Compound & Space group & Case & Theory & Remark & Result & observed \\
\hline
ordered Hg$_{0.5}$Zn$_{0.5}$Se$_{0.5}$S$_{0.5}$ & R3m, No. 160 & - & G0W0 with spin-orbit coupling & - & computed E$_{g}$ 1.18 eV & - \\
InLuO$_{3}$ & P6$_{3}$cm, No. 185 & - & r2SCANh & without LO-TO splitting & highest optical phonon frequency at Γ 658 cm-1 & - \\
Sc3Cu4Ge4 & Immm & - & r²SCAN & - & ΔE$_{f}$ -0.62 eV atom⁻¹ & - \\
Ca3CdTe4 & P-43m & - & r2SCAN+rVV10 & - & ΔE$_{f}$ -1.30 eV atom⁻¹ & - \\
K2AsTe3 & P21/c & - & HSE06 & - & computed E$_{g}$^dir 1.52 eV & - \\
SiZr$_{2}$ & I4/mcm, No. 140 & - & PBEsol & - & shear modulus 93 GPa; Young modulus 226 GPa & - \\
type-I clathrate K$_{4}$Si$_{23}$ & - & - & r²SCAN & - & compression modulus 80 GPa & bulk modulus 86 GPa (clathrate, 298 K, XRD) \\
GaSbTeZn & R3m, No. 160 & (11$\bar{2}$0) face & r2SCAN+rVV10 & - & E$_{surf}$ 0.57 J m⁻² & - \\
Heusler ScCu2Ga & Fm-3m & - & linear response in r2SCAN & - & electron-phonon coupling parameter λ$_{el}$-ph 0.36 & - \\
Y2Rh3In & R-3m & - & r²SCAN & - & r.m.s. velocity on the Fermi surface 4.43 10⁵ m/s; Drude plasma frequency for E ∥ a 3.22 eV; plasma frequency along the b axis 3.22 eV; unscreened plasma frequency along c 4.72 eV & - \\
cubic BaO$_{3}$Sn & Pm$\bar{3}$m, No. 221 & temperature: 300 & Boltzmann equation in the hybrid HSE06 & - & mean phonon thermal conductivity at 300 K from Boltzmann transport with the HSE06 hybrid functional 7.95 W/(m·K); lattice thermal conductivity along the least conductive direction at 300 K (BTE, HSE06) 7.95 W/(m·K); κ$_{L}$ anisotropy (max/min) at 300 K from the HSE06 phonon BTE 1.00; avg. phonon linewidth/frequency (300 K, BTE, HSE06) 2.40 %; ratio of coherences' conductivity κ$_{C}$ to total lattice thermal conductivity at 300 K (Boltzmann equation, HSE06) 4.00 % & thermal conductivity 9.7 W/(m K) (cubic, ceramic, 298 K, about 95% dense, laser flash) \\
BeS$_{4}$Zn$_{3}$ & R3m, No. 160 & - & Boltzmann equation in r2SCAN & - & relative coherence contribution to the lattice thermal conductivity at 300 K (BTE, r2SCAN) 2.00 %; anisotropy factor κ$_{lat}$(max)/κ$_{lat}$(min) at T = 300 K from the BTE with the r2SCAN meta-GGA 1.15; lowest principal lattice thermal conductivity at 300 K from the phonon Boltzmann equation with r2SCAN force constants 16.82 W/(m·K); mean fractional phonon linewidth at T = 300 K from r²SCAN Boltzmann transport calculations 1.20 %; avg. lattice thermal conductivity (LTC) at 300 K with the r2SCAN meta-GGA 18.5 W/(m·K) & - \\
AgGaGeS$_{4}$ & I$\bar{4}$, No. 82 & - & r²SCAN & - & volume per atom 22.7 Å³/atom & - \\
KSbZn & P6$_{3}$/mmc, No. 194 & - & r2SCAN+rVV10 & - & compression modulus 30 GPa & - \\
In2Ge2O7 & C2/m & (110) surface & r²SCAN & - & valence band maximum below the vacuum level 7.68 eV & - \\
CsMnPrTe$_{3}$ & Cmcm, No. 63 & - & r2SCAN+rVV10 & 4f moments left out & maximum local magnetic moment 4.29 Bohr magnetons; saturation magnetization 0.00 T; energy of the lowest non-ferromagnetic order relative to the ferromagnetic state -49 meV per magnetic atom & - \\
tetragonal SrSnO3 & I4/mcm & - & r2SCAN with the gap of HSE06, with independent particles & - & maximum principal index of refraction at λ = 450 nm 1.99 & - \\
BCLi & P6$_{3}$/mmc, No. 194 & - & r2SCAN+rVV10 & - & volume per atom 7.5 Å³/atom & - \\
ordered Mg$_{0.8}$Zn$_{0.2}$O & C2/m, No. 12 & pair: Mg Zn & a learned potential & - & minimum MLIP antisite pair formation energy (cells relaxed with the MLIP, not with DFT) -0.01 eV; lowest alternative site-ordering energy with the crystal as zero, by MLIP on cells optimised with the MLIP and not DFT (smallest cells, or any cell when clearly below zero) -1 meV atom⁻¹ & - \\
CrB-type YSi & Cmcm & - & r²SCAN & - & magnetic moment 0.00 Bohr magnetons per atom & - \\
spinel LiO$_{4}$Ti$_{2}$ & - & - & r2SCAN+DMFT at 600 K with no U on the anions, paramagnetic, from the conductivity under 0.5 eV & - & ħω_p (DMFT, σ(ω) integrated from 0 to 0.5 eV) 2.20 eV & - \\
Ti3GeN & Cmcm & - & r²SCAN & - & ΔE$_{f}$ -1.26 eV atom⁻¹ & - \\
K$_{6}$O$_{7}$Ti$_{2}$ & P2$_{1}$/c, No. 14 & - & r²SCAN & - & shear modulus 18 GPa; Young modulus 47 GPa & - \\
O$_{5}$Pr$_{2}$S$_{2}$Ti$_{2}$ & I4/mmm, No. 139 & - & r2SCANh & 4f levels left out & computed E$_{g}$ 1.93 eV & - \\
Co$_{2}$FeSc & R$\bar{3}$m, No. 166 & (01$\bar{1}$2) face & r²SCAN & - & E$_{vac}$ − E$_{F}$ 3.98 eV & - \\
BaN$_{7}$Si$_{4}$Y & P6$_{3}$mc, No. 186 & (10$\bar{1}$2) face & r²SCAN & may be polar & E$_{surf}$ 2.09 J m⁻² & - \\
S$_{3}$Sc$_{4}$ & Pm$\bar{3}$m, No. 221 & - & r²SCAN & - & photon-energy span of the hyperbolic band 0.00 eV; C* value in CIELAB colour space 20; color coordinate L* 77.1; colour coordinate a* 2; colour coordinate b* 20; plasma energy (minimum over polarisation directions) 4.22 eV & - \\
As$_{4}$BeSn$_{2}$Zn & I$\bar{4}$2m, No. 121 & - & r2SCAN+rVV10 & - & crystal density 5.41 g/cm3; energy relative to the most stable decomposition products 3 meV atom⁻¹; cohesive energy (E$_{coh}$) 3.34 eV atom⁻¹ & - \\
O$_{4}$SnTi & Cmm2, No. 35 & - & HSE06 & - & computed E$_{g}$^dir 3.57 eV; computed energy gap including spin-orbit interaction 3.57 eV & - \\
Co$_{5}$Fe$_{2}$Ge & Pbam, No. 55 & - & r²SCAN & - & ΔE$_{f}$ -0.06 eV atom⁻¹ & - \\
B$_{4}$EuRu & Pbam, No. 55 & (0 4 1) face & r²SCAN & - & E$_{surf}$ 2.15 J m⁻² & - \\
Hf3Ir & I-42m & - & r2SCAN+rVV10 & - & crystal density 15.21 g/cm3; energy relative to the most stable decomposition products 23 meV atom⁻¹; cohesive energy (E$_{coh}$) 7.49 eV atom⁻¹; density of states at the Fermi energy 0.96 per eV per atom & - \\